Calculated properties

[r2SCAN+SOC] IrSbP (P21/c) (remark: doubtful): hole mass (harmonic mean over directions) = 0.274 m_e